DFT results

With r2SCAN+rVV10, we obtain for Y₄Ba₃O₉ in #155 a magnetic moment of 0.00 μB/atom.

With r2SCAN, we obtain for SnIn₂S₄ in #12 a shear modulus of 24 GPa and a Young's modulus of 63 GPa.

Calculations on N in an interstitial position in orthorhombic YF₃ in #62 with r2SCAN, against HSE06's band edges yield a defect's donor level, below the conduction-band bottom of 7.01 eV, a defect's acceptor level, above the valence-band top of 5.41 eV and a defect's deepest level, from the nearer band edge of 4.85 eV.

Calculations on Ga₂Ag₁₃ in #2 with r2SCAN+rVV10 yield a volume of 16.8 Å³/atom.

Calculations on the (10-2) surface of SrSb2 in P21/m with r2SCAN+rVV10 yield a surface energy of 0.52 J/m2.

Calculations on Mo₁₁W₁₂MnO₄₈ in #65 with r2SCAN+U yield a bulk modulus of 229 GPa.

With r2SCAN, we obtain for VBa₂N₃ in #64 a shear modulus of 34 GPa and a Young's modulus of 88 GPa.

With the study of adsorption in HSE06 (starting from r2SCAN's structures), we obtain for the (121) surface of BaNi2P4 in Immm an adsorption energy of COOH by HSE06 of -0.65 eV, an adsorption energy of COOH less that of HCOO by HSE06 of 0.683 eV and an adsorption energy of HCOO by HSE06 of -1.34 eV.

Calculations on RhGaF₆ in #148 with r2SCAN0 yield a volume of 11.5 Å³/atom.

Calculations on the (10-1) surface of CaLa2TiO6 in P21/c with r2SCAN+rVV10 yield a surface energy of 1.29 J/m2.

With r2SCANh, we obtain for Be₈Cd₇MgO₁₆ in #82 a computed band gap with spin-orbit coupling of 2.94 eV, a density of 5.84 g/cm³ and an energy above competing phases of 127 meV/atom.

Calculations on orthorhombic ZnSiN2 in Pna21 with an optimally tuned hybrid with spin-orbit coupling yield a computed band gap of 5.50 eV.

Calculations on a neutral O vacancy in Na2SiO3 in Cmc21 with r2SCAN with the RPA's correction yield an energy of a vacancy of O with the RPA's correction of 6.06 eV.

Calculations on the (1 0 2̄) facet of LiH₅C₃O₄ in #14 with r2SCAN+rVV10 yield an ionization potential of 6.01 eV.

Calculations on GaZnAgTe₃ in #8 with r2SCAN+rVV10 yield a computed band gap of 0.51 eV.

Calculations on Sn₂As₂Te₅ in #164 with vdW-DF-cx yield a formation energy of -0.12 eV/atom.

Calculations on RbCu3S2 in P-3m1 with HSE06 yield a computed band gap of 2.49 eV.

Calculations on the (1 1 1) facet of IrCo₂ in #8 with r2SCAN yield a surface energy of 2.32 J/m2.

Calculations on Ag8Cu8Zn8Sn7ReSe32 in I-4 with r2SCAN+rVV10 yield a formation energy of -0.39 eV/atom.

Calculations on a neutral Ba vacancy in Cd₃Pd₂Ba in #191 with r2SCAN+rVV10 yield a change of the net moment by a vacancy of 0.00 μB.

With r2SCAN, we obtain for the (121) surface of Y3Pt4Si4 in Immm a surface energy of 1.26 J/m2.

Calculations on Ti₇ZrBa₈O₂₄ in #107 with r2SCAN+rVV10 yield a magnetic moment of 0.00 μB/atom.

With r2SCAN+rVV10, we obtain for the (1 1 1) facet of SnPt₆Zr in #123 a surface energy of 2.23 J/m2.

Calculations on ZnHg₂Se₃ in #9 with r2SCANh yield a volume of 26.8 Å³/atom.

Calculations on interstitial Zn in HgCdSeS in R3m with a hydrogen-like model (on r2SCAN's band mass) (remark: a hydrogen-like estimate) yield a defect's donor level, below the conduction-band bottom of 0.00 eV and a defect's deepest level, from the nearer band edge of 0.02 eV.

Calculations on the (1 1 2) facet of NbSi in #63 (slab: large) with RPBE yield an adsorption energy of O by RPBE of -1.361 eV.

Calculations on ZnCu₂Sr₂O₂S₂ in #139 with r2SCAN yield a density of 5.44 g/cm³, an energy above competing phases of 76 meV/atom and a cohesive energy of 4.37 eV/atom.

Calculations on weberite-type TaHo₃O₇ with r2SCAN yield a depth of the self-trapped hole's level of 1.94 eV and a hole self-trapping energy of 0.667 eV.

Calculations on Fe11O12 in P-1 with r2SCAN+U yield a largest atomic moment of 3.88 μB, a magnetisation of 0.00 T and a lead of parallel spins over the best other order of -52 meV per magnetic atom.

With r2SCAN+rVV10, we obtain for AgHf₂ in #140 a volume of 20.3 Å³/atom.

Calculations on the (1 0 3) facet of Al₁₅Ga₁₆BAs₃₂ in #121 with r2SCAN (remark: may be polar) yield a surface energy of 1.05 J/m2.

With HSE06, we obtain for CrGaO₃ in #155 a computed least direct gap of 4.92 eV.